- HgCdRbCsSb2 [P3m1], In on the Hg site (In_Hg), 1 in 4: LDA (remark: doubtful) net spin moment of the cell 0.004 μB, largest spin moment on one atom 0.000 μB
- FeRuSi(100) surface [Cmcm], 7.6 Å film: HSE06 (remark: doubtful) work function 5.14 eV
- MgK2GeS4 [C2], In on the Ge site (In_Ge), 1 in 4: vdW-DF2 calculated widest gap near the Fermi level 2.666 eV, calculated gap between filled and empty levels 0.000 eV
- AlIn2Mg9 [P4/mmm]: r²SCAN+rVV10+SOC density of states within about 0.4 eV of the Fermi level 0.382 states/eV per atom
- CuY8Te4Se3 [R-3m]: PBEsol density of states within about 0.4 eV of the Fermi level 0.489 states/eV per atom
- Mo2W5Ta [Pbam], neutral vacancy on the W sublattice (V_W) (site 3 of 3), 32-atom cell: TM density of states within about 0.4 eV of the Fermi level 0.516 states/eV per atom
- Zr2Pd2Cu2GaAl [P-4m2], neutral Ga-on-Al antisite, 32-atom cell: r²SCAN+D3(BJ) density of states within about 0.4 eV of the Fermi level 0.380 states/eV per atom
- Ti2B3 [Cmcm], neutral interstitial B (B_i), 50-atom cell: optPBE-vdW density of states within about 0.4 eV of the Fermi level 0.322 states/eV per atom